Compound & Case & Functional & Remark & Result \\
\hline
free-standing (011) slab of monoclinic (P21/c) ZrO₂ with 8 cation layers & with 1 NH3 taken up on each face per 38 Å² cell & r2SCAN+rVV10 & not checked against measurements & surface relaxation of the metal-layer spacing d_1,2 compared with the bulk crystal (first layer outermost, mean of both surfaces) -8.1 %; surface relaxation of the metal-layer spacing d_2,3 compared with the bulk crystal (first layer outermost, mean of both surfaces) 2.8 %; surface relaxation of the metal-layer spacing d_3,4 compared with the bulk crystal (first layer outermost, mean of both surfaces) -1.2 %; surface relaxation of the metal-layer spacing d_4,5 compared with the bulk crystal (first layer outermost, mean of both surfaces) 0.8 % \\
free-standing (011) slab of monoclinic (P21/c) HfO₂ with 8 cation layers & with 3 × (O added as a peroxide) on each face per 37 Å² cell & r2SCAN+rVV10 & not checked against measurements & deviation of the cation interplanar spacing d_1,2 from its bulk value (planes indexed from the higher-vacuum-level surface) -0.8 %; deviation of the cation interplanar spacing d_2,3 from its bulk value (planes indexed from the higher-vacuum-level surface) -1.8 %; deviation of the cation interplanar spacing d_3,4 from its bulk value (planes indexed from the higher-vacuum-level surface) 0.7 %; deviation of the cation interplanar spacing d_4,5 from its bulk value (planes indexed from the higher-vacuum-level surface) -0.3 %; deviation of the cation interplanar spacing d_5,6 from its bulk value (planes indexed from the higher-vacuum-level surface) 2.5 %; deviation of the cation interplanar spacing d_6,7 from its bulk value (planes indexed from the higher-vacuum-level surface) -0.3 % \\
slab model of the orthorhombic Pca21 Hf₀.₅Zr₀.₅O₂ (111) surface (free-standing, 4 cation layers) & polar axis c, Hf and Zr in alternate planes, 1×2 cell, with 1 × (O²⁻ added on the positive face and O²⁻ taken off on the negative face) per 91 Å² cell & r2SCAN+rVV10 & not checked against measurements & deviation of the cation interplanar spacing d_1,2 from its bulk value (planes indexed from the surface with positive polarization charge) 1.5 %; deviation of the cation interplanar spacing d_2,3 from its bulk value (planes indexed from the surface with positive polarization charge) -0.2 %; deviation of the cation interplanar spacing d_3,4 from its bulk value (planes indexed from the surface with positive polarization charge) -0.1 % \\
free-standing wurtzite (P6_3mc) ZnO(0001) slab with 6 cation layers & 2×2 cell, with 2 × (Cl⁻ added on the positive face and H⁺ added on the negative face) per 36 Å² cell & r2SCAN+rVV10 & not checked against measurements & deviation of the cation interplanar spacing d_1,2 from its bulk value (planes indexed from the surface with positive polarization charge) 1.2 %; deviation of the cation interplanar spacing d_2,3 from its bulk value (planes indexed from the surface with positive polarization charge) 0.2 %; deviation of the cation interplanar spacing d_3,4 from its bulk value (planes indexed from the surface with positive polarization charge) 0.4 %; deviation of the cation interplanar spacing d_4,5 from its bulk value (planes indexed from the surface with positive polarization charge) 0.3 %; deviation of the cation interplanar spacing d_5,6 from its bulk value (planes indexed from the surface with positive polarization charge) 0.6 % \\